Computed values

Task: estimate the DFT (LDA) result for Zn4GeSiO8 (I-4).
Answer: m_h* (harmonic average over directions) 3.590 m0

Q: What does mBJ give for Ga2SeS (P63mc) (+1% axial strain in the [1-100] direction)?
A: The m_h* (harmonic average over directions) is 0.479 m0.